Computed values

Br6MgZn2 in #15; r2SCAN+rVV10; hole effective mass at 5° from the a* axis: 0.79 mₑ; b-axis hole effective mass: 4.7 mₑ; mh* (5° from c): 5.8 mₑ
MgO6Rb2Te2 in #166; r2SCAN shifted to the HSE06 gap; refractive index at 589 nm (E ⊥ c): 1.93; refractive index n in the crystallographic c direction at λ = 589 nm: 1.74
InMo2O8Y in #164; r2SCAN+U; energy offset between the first and second valence bands: 1.11 eV
LaSc5 in R32; r2SCAN meta-GGA; avg. Bader charge (La): -1.21 e
CoFrO2 in #63; r2SCAN+U; principal component of the electric field gradient at the oxygen site: 2.11 ×10²¹ V/m²; O-site field-gradient asymmetry parameter: 0.40; unsigned quadrupole coupling constant (QCC) of O: 1.31 MHz; maximum oxygen nuclear quadrupole resonance (NQR) frequency: 0.380 MHz
ordered Cu3In0.5Ga0.5 in #25; r2SCAN meta-GGA; unscreened Drude plasma frequency ħω_p: 8.14 eV; lowest bare plasma energy over all polarisations: 7.64 eV; lowest-energy plasmon: 12.94 eV; LSPR quality factor −ε′/ε″ (λ = 633 nm): 3.4; fraction of incident sunlight absorbed by an opaque specimen: 21 %; luminous transmittance T_lum for a 10 nm thin film: 57 %
double perovskite La2NaO6Ru; r2SCAN meta-GGA; number of electrons in occupied 5d states per La atom: 1.1; centre of gravity of the occupied La 5d states with respect to the top of the valence band: -2.99 eV; number of electrons in occupied 4f states per La atom: 0.2; centre of gravity of the occupied La 4f states with respect to the top of the valence band: -2.06 eV; number of electrons in occupied 4d states per Ru atom: 5.5; centre of gravity of the occupied Ru 4d states with respect to the top of the valence band: -4.09 eV
Cl8CsCuMn2 in #147; HSE06 hybrid DFT; calculated minimum direct energy gap: 0.93 eV
La2NiO6Rh in #12; HSE06 hybrid DFT; calculated electronic band gap: 1.37 eV
CaAgSn in P-6m2; r2SCAN meta-GGA; volume-normalized absorption cross section of a small nanosphere in water (400–700 nm): 17 μm²/μm³; volume-normalized absorption cross section of a small nanosphere in water (700–1350 nm): 5.4 μm²/μm³
CaPtAl4Ge2 in R-3m; r2SCAN meta-GGA; interband contribution to ε2 at 0.5 eV: 35; interband contribution to ε2 at 0.75 eV: 16; interband contribution to ε2 at 1 eV: 11; interband contribution to ε2 at 1.25 eV: 7.9; interband contribution to ε2 at 1.5 eV: 12; interband contribution to ε2 at 2 eV: 12
Pd3SbSr in #74; r2SCAN meta-GGA; first-neighbor distance r(Pd–Sb): 2.61 Å; first-neighbor distance r(Sr–Pd): 3.23 Å
C9H6N6 in #2; HSE06 hybrid DFT; calculated electronic band gap: 4.32 eV
Cr3Ni5 in #65; r2SCAN meta-GGA; E_f: 0.03 eV per atom
MnC4H4O4·4H2O in P-1; r2SCAN+U+rVV10; number of electrons in occupied 3d states per Mn atom: 5.1; centre of gravity of the occupied Mn 3d states with respect to the top of the valence band: -1.89 eV; number of electrons in occupied 1s states per H atom: 0.5; centre of gravity of the occupied H 1s states with respect to the top of the valence band: -6.63 eV; number of electrons in occupied 2p states per C atom: 2.3; centre of gravity of the occupied C 2p states with respect to the top of the valence band: -5.61 eV
BrH2LaS2 in #11; r2SCAN + SOC; magnitude of the valence-band spin splitting: 0.00 meV; k-linear spin-splitting coefficient of the valence band: 0.00 eV Å; conduction-electron spin splitting: 0.00 meV; conduction band spin splitting parameter αc: 0.00 eV Å
AuCu2La6 in #71; r2SCAN meta-GGA; avg. Bader charge (La): 0.80 e; avg. Bader charge (Cu): -1.35 e; avg. Bader charge (Au): -2.07 e
C17H20N2O in #1; r2SCAN+rVV10; number of electrons in occupied 2p states per C atom: 2.8; centre of gravity of the occupied C 2p states with respect to the top of the valence band: -4.87 eV; number of electrons in occupied 1s states per H atom: 0.7; centre of gravity of the occupied H 1s states with respect to the top of the valence band: -5.42 eV; number of electrons in occupied 2p states per O atom: 4.7; centre of gravity of the occupied O 2p states with respect to the top of the valence band: -3.13 eV
AlGaTe4Zn in #82; GW (G₀W₀@r2SCAN); calculated electronic band gap: 2.27 eV
Na2PdP2O7 in C2/c; r2SCAN meta-GGA; C46: 2.3 GPa
GeHfNi2 in #63; r2SCAN meta-GGA; plasma frequency ωp: 3.99 eV; RMS Fermi velocity: 3.79 ×10⁵ m/s; figure of merit ρ0λ: 12.4 ×10⁻¹⁶ Ω m²; minimum plasma energy ħω_p: 2.64 eV; ħω_p (max): 5.20 eV; electrical resistivity times electron mean free path (ρ·λ) for transport along the best axis: 8.16 ×10⁻¹⁶ Ω m²
Rb3In2Sb3 in Cmcm; r2SCAN+rVV10; volume per atom: 36.6 Å3/atom
La2HfZrP4 in P2/m; r2SCAN meta-GGA; C44: 88.7 GPa; C55: 88.1 GPa; C66: 64.8 GPa; C15: -29.7 GPa; C25: 29.7 GPa; C35: 0.2 GPa
Cu4LaNi2 in #139; r2SCAN meta-GGA; N_5d(EF) of La in states/(eV·La atom): 0.72; N_4f(EF) of La in states/(eV·La atom): 0.069; N_3d(EF) of Ni in states/(eV·Ni atom): 0.55; N_3d(EF) of Cu in states/(eV·Cu atom): 0.087